According to r2SCAN, In2Zn4Sr3 [C2/m] has a resistivity times mean free path along worst axis of 29.3 ×10⁻¹⁶ Ω m².
At the r2SCAN level, In2AgBaGe [Imm2] shows a resistivity times mean free path along worst axis of 41.8 ×10⁻¹⁶ Ω m².
According to r2SCAN+rVV10, MnLa6Sb2 [P-62m] has a resistivity times mean free path along worst axis of 67.6 ×10⁻¹⁶ Ω m² and a spin polarisation of current of 69 %.
At the r2SCAN level, NbNi12Al3 [P4/mmm] shows a resistivity times mean free path along worst axis of 51.0 ×10⁻¹⁶ Ω m² and a spin polarisation of current of 9 %.
According to r2SCAN, LaZn2Ga4 [Cmmm] has a resistivity times mean free path along worst axis of 26.2 ×10⁻¹⁶ Ω m².
At the r2SCAN level, Pd2MgSrGe2 [P-3m1] shows a resistivity times mean free path along worst axis of 45.1 ×10⁻¹⁶ Ω m².
According to r2SCAN, AlTaPt2 [P4/mmm] has a resistivity times mean free path along worst axis of 11.7 ×10⁻¹⁶ Ω m².
According to r2SCAN+rVV10, La5CaSb6 [C2/m] has a resistivity times mean free path along worst axis of 42.7 ×10⁻¹⁶ Ω m².
According to r2SCAN, Ga5Au7 [P-1] has a resistivity times mean free path along worst axis of 17.0 ×10⁻¹⁶ Ω m².
According to r2SCAN+rVV10, Ba2AsSe4 [P2_1/m] has a resistivity times mean free path along worst axis of 448 ×10⁻¹⁶ Ω m².
At the r2SCAN level, Ga5Rh2 [C2/c] shows a resistivity times mean free path along worst axis of 39.9 ×10⁻¹⁶ Ω m².
According to r2SCAN, AlRu4Si3 [I4/mmm] has a resistivity times mean free path along worst axis of 15.2 ×10⁻¹⁶ Ω m².
According to r2SCAN, Ru5CrTa2B2 [P4/mbm] has a resistivity times mean free path along worst axis of 47.7 ×10⁻¹⁶ Ω m² and a spin polarisation of current of -6 %.
At the r2SCAN level, CaPd2Al [Pmmn] shows a resistivity times mean free path along worst axis of 43.2 ×10⁻¹⁶ Ω m².
According to r2SCAN, AuPt4P [C2/c] has a resistivity times mean free path along worst axis of 25.2 ×10⁻¹⁶ Ω m².
According to r2SCAN+rVV10, HgSb2 [Cmcm] has a resistivity times mean free path along worst axis of 34.6 ×10⁻¹⁶ Ω m².